DFT results

Task: estimate the r2SCAN+D3(BJ) result for a sheet of 1T-Ta2CS2 [P-3m1] (1 layer).
Answer: DOS within ~0.2 eV of E_F 0.268 states/eV per atom